Formula, Symmetry, Theory, Electronic permittivity by r2SCAN
Ba2B3O4F5, P21, r²SCAN, 2.57
tetragonal K2Cd(N3)4, "I-42m, tetragonal", r²SCAN, 1.86